Computed values

We ran r2SCAN+D3(BJ)-ATM on cubic Zn4SnSiO8 (F-43m) and found that its mean electronic relative permittivity is 4.077, its long-wavelength refractive index (mean over directions) is 2.019 and its birefringence (extraordinary less ordinary index) is 0.000.